Calculations on gaseous CrO2H2⁺ (doublet, rearranged, cation of: dihydridodioxochromium) with ωB97X-D3(BJ) yield a shortest Cr–O interatomic distance of 1.498 Å and a shortest Cr–H interatomic distance of 1.531 Å.

With ωB97X-D3(BJ), we obtain for gaseous CrO2Cl2⁺ (doublet, rearranged, cation of: dichlorodioxochromium) a shortest Cr–O interatomic distance of 1.498 Å and a shortest Cr–Cl interatomic distance of 2.047 Å.